Simulation summary

1. amorphous HfO2 surface at a coverage of 6.7 OH per nm², surface Hf atom (bonded to 6 O, and to O of the adsorbate; 3.1 Å below the adsorbate-free surface's top heavy atom) beside reacted BuPO3H2 (split into C4H10O3P (on Hf) and H (on O)), surface concentration Γ = 0.42 nm⁻²: r²SCAN on r²SCAN+rVV10 geometries (remark: one small patch, and a learned potential made the glass; other products may be lower) Hf Bader charge (ground state) 2.70 e, QTAIM charge of Hf in the presence of the core hole, including the hole's charge 2.85 e
2. HfZrO4 in Pc, Ta on Hf's site next to interstitial H, polar orthorhombic phase, Hf and Zr in alternate (001) planes, charge -2, atom: Hf with 7 O at 2.07 to 2.33 Å and 1 H at 2.11 Å, 2.1 Å from the defect: r2SCAN net Bader charge on Hf in the ground state 2.57 e, Δq_Bader(Hf) relative to the pristine bulk -0.09 e
3. one Hf atom on substrate-free monolayer 1H-TaS2 with an isolated O_S point defect in the top S sublayer, adatom binding site reached from the lower side: rev-vdW-DF2 net Bader charge of Hf 1.56 e, Hirshfeld spin moment of Hf 0.00 Bohr magnetons, net spin magnetization 0.0 Bohr magnetons, minimum Hf–S separation 2.32 Å, minimum Hf–Ta separation 3.08 Å